## monoclinic HfO2 (space group No. 14), Hf vacancy, overall spin moment 0 μB when the defect charge is -2, 1 μB when it is -3, metastable arrangement when it is -3
DD-r2SCAN results
remark: one charge is never the lowest (negative U); a lower electronic state was found; the carrier changes its orbital on the way; one vibration describes it poorly; such barriers missed their lab check, and real ones can be far lower
Marcus barrier height for electron trapping at the defect with charge -2: 0.01 eV

## zinc-blende SiGe, F-vacancy pair (F_i–V_Ge), ordered alloy, total magnetic moment 0 μB for q = +1 and 1 μB for q = 0
HISS results
remark: the same atoms are lower as another defect; one charge is never the lowest (negative U); such barriers missed their lab check, and real ones can be far lower
hole capture barrier from Marcus theory (initial charge state 0): 0.00 eV

## cubic In2O3, Li dopant on an In site, In site with O coordination number 6 and average bond distance 2.19 Å, supercell moment 1 μB for charge -1, 0 μB for charge -2
DFT (r2SCAN) results
remark: one charge is never the lowest (negative U); from an extrapolated curve; such barriers missed their lab check, and real ones can be far lower
Marcus barrier height for electron trapping at the defect with charge -1: 0.03 eV

## 4H-SiC, Cr dopant on a Si site, quasi-cubic Si site, spin moment 2 μB in charge state 0 and 3 μB in charge state -1
HISS results
remark: such barriers missed their lab check, and real ones can be far lower
Marcus barrier height for electron trapping at the defect with charge 0: 0.35 eV
hole capture barrier from Marcus theory (initial charge state -1): 2.14 eV

## bixbyite Y2O3, O vacancy, total spin moment of 0 μB in the +2 charge state and 1 μB in the +1 charge state
DFT (r2SCAN) results
remark: such barriers missed their lab check, and real ones can be far lower
Marcus barrier height for electron trapping at the defect with charge +2: 0.54 eV

## diamond cubic Si (space group Fd-3m), C on Si's site next to a vacancy of Si, net spin 0 μB at charge 0 and 1 μB at charge -1
DFT (r2SCAN) results
remark: the spin is unsure; may be a broken-symmetry spin state; such barriers missed their lab check, and real ones can be far lower
hole capture barrier from Marcus theory (initial charge state -1): 0.36 eV

## β-Ga2O3 (space group No. 12), Cu dopant on a Ga site, Ga site with O coordination number 6 and average bond distance 2.00 Å, supercell moment 2 μB for charge 0, 1 μB for charge -1
HISS results
remark: such barriers missed their lab check, and real ones can be far lower
Marcus barrier height for electron trapping at the defect with charge 0: 0.93 eV

## β-Si3N4 (space group No. 176), Si self-interstitial, overall spin moment 1 μB when the defect charge is +3, 0 μB when it is +2, metastable arrangement when it is +2
DFT (r2SCAN) results
remark: one charge would lose its carrier to a band; from an extrapolated curve; such barriers missed their lab check, and real ones can be far lower
hole capture barrier from Marcus theory (initial charge state +2): 0.40 eV

## monoclinic ZrO2 (space group P21/c), Co on Zr's site, net spin 4 μB at charge -1 and 3 μB at charge -2
DFT (r2SCAN) results
remark: such barriers missed their lab check, and real ones can be far lower
Marcus barrier height for electron trapping at the defect with charge -1: 0.78 eV

## alpha-Al2O3 (space group R-3c), interstitial C, net spin 1 μB at charge +1 and 0 μB at charge 0, in a metastable form at charge 0
HISS results
remark: one charge is never the lowest (negative U); one vibration describes it poorly; the carrier changes its orbital on the way; such barriers missed their lab check, and real ones can be far lower
Marcus barrier height for electron trapping at the defect with charge +1: 0.25 eV
hole capture barrier from Marcus theory (initial charge state 0): 0.41 eV

## low quartz (SiO2), Zn dopant on a Si site, total spin moment of 1 μB in the -1 charge state and 0 μB in the -2 charge state
hybrid DFT (HSE06) results
remark: such barriers missed their lab check, and real ones can be far lower
hole capture barrier from Marcus theory (initial charge state -2): 1.69 eV

## wurtzite GaN (space group P63mc), vacancy of N, net spin 0 μB at charge +3 and 1 μB at charge +2
HISS results
remark: one charge is never the lowest (negative U); such barriers missed their lab check, and real ones can be far lower
Marcus barrier height for electron trapping at the defect with charge +3: 1.22 eV
classical activation energy for hole capture at charge +2, from the CC diagram: 0.00 eV
hole capture barrier from Marcus theory (initial charge state +2): 0.00 eV